First-principles data

At the LDA level, a neutral Te vacancy in Pb2SeTe (Pmm2) (32-atom cell, from the pure elements) shows a defect formation energy of 1.9 eV.

According to HSE06, neutral antisite In on the Co sublattice in Zr3Co2In3 (P31m) (24 atoms per supercell, pure elements as reference) (remark: doubtful: it includes the strain energy of another functional's geometry) has a defect formation energy of 0.3 eV.

According to r²SCAN+D3(BJ)-ATM+SOC, a neutral native N interstitial in TiNb3C2N2 (I4/mmm) (32 atoms per supercell, pure elements as reference) has a defect formation energy of 3.3 eV.

According to r2SCAN, a neutral native Cd interstitial in Cd4Zn2Se5Te (Cm) (36 atoms per supercell, pure elements as reference) has a defect formation energy of 2.2 eV.

At the PBEsol level, a neutral vacant Ca site (3-fold site) in Ca5SbP2 (I4/mcm) (32 atoms per supercell, pure elements as reference) shows a defect formation energy of 2.0 eV.

According to r2SCAN, neutral antisite La on the In sublattice (12-fold site) in LaAuIn5 (P4/mmm) (28 atoms per supercell, pure elements as reference) (remark: doubtful) has a defect formation energy of 0.0 eV.

According to PET-OMat-S (machine-learned potential), a neutral vacant Co site (6-fold site) in Y3Co7Ni2 (C2/m) (36 atoms per supercell, pure elements as reference) has a defect formation energy of 1.4 eV.

According to PBEsol, a neutral vacant Np site in NpGe3 (P4/mmm) (Ge-rich case, periodic cell with 32 atoms) has a defect formation energy of 1.2 eV.

According to PBEsol, a neutral Li interstitial defect in wurtzite AlAs (As-rich case, periodic cell with 48 atoms) has a defect formation energy of 0.4 eV.

According to PBEsol+D3(BJ), a neutral Li interstitial in CaSnN2 (R-3m) (28-atom cell, from the pure elements) (remark: doubtful: it includes the strain energy of another functional's geometry) has a defect formation energy of 2.7 eV.

At the PBEsol level, neutral antisite Te on the S sublattice (site 2 of 3) in ordered Cd0.5Hg0.5S0.75Te0.25 (Pm) (32 atoms per supercell, pure elements as reference) shows a defect formation energy of 0.4 eV.

At the r2SCAN level, a neutral vacant Ru site in V7Ru (Im-3m) (Ru-rich case, periodic cell with 32 atoms) shows a defect formation energy of 4.6 eV.

According to PBEsol, a neutral vacant O site (site 3 of 4) in ordered Sn0.25Ge0.75O2 (P2/m) (48 atoms per supercell, pure elements as reference) has a defect formation energy of 4.7 eV.

At the HSE06 level, a neutral Pd-on-In antisite (next to 3 Au and 6 Pd) in PdNiAuIn2 (P3m1) (30-atom cell, from the pure elements) (remark: doubtful: it includes the strain energy of another functional's geometry) shows a defect formation energy of 0.9 eV.

At the HSE06 level, a neutral vacant Hf site (site 6 of 6) in Hf6Ta2C5N3 (Pm) (32 atoms per supercell, pure elements as reference) (remark: doubtful: it includes the strain energy of another functional's geometry) shows a defect formation energy of 6.5 eV.

According to r²SCAN-L, a neutral B interstitial in Rh8Pd (I4/mmm) (27-atom cell, Rh-rich) (remark: doubtful: it includes the strain energy of another functional's geometry) has a defect formation energy of 0.3 eV.